amorphous InGaZnO₄, In atom (bonded to 5 O; 3.66 Å from the defect) at an O vacancy holding one H (charge +1; as H on metal; the missing O was bonded to 1 In, 2 Ga and 1 Zn; nearest metals Ga at 1.8 Å, Zn at 2.1 Å, In at 2.3 Å, Ga at 2.3 Å and Ga at 3.4 Å); HSE06 on r²SCAN geometries (remark: such values missed their lab check, which had only other elements; a learned potential made the glass); quadrupole coupling constant C_Q of ¹¹⁵In -162 MHz
amorphous SiO2 with 4.1 OH per nm², carrying the product of O-H* + Ru(C6H6)(chd) → O-Ru(C6H6)(chd·H)*, reaction Ru(C6H6)(chd·H)* + H2 → RuH(C6H6)(chd·H)* + H* (with that H on an atom that held the fragment, and then RuC12H16 leaves to the gas), 1.45 nm² supercell, gas pressure 10 Pa; transition-state theory on ωB97M-V//r²SCAN+rVV10 (remark: not checked against measurements; a lower path may exist; one patch of a glass that a learned potential made; the precursor's own reaction is doubtful; the reference surface relaxed to a lower form; the slab has a lower form; with estimated vibrations); Arrhenius activation energy for reaction from the adsorbed state (250 °C) 0.75 eV; log10 of the forward rate constant from the adsorbed state (s⁻¹) at 250 °C 4.8; base-10 logarithm of the reverse rate coefficient in s⁻¹ at 250 °C 6.3; base-10 logarithm of the reactive sticking coefficient, 250 °C -8.8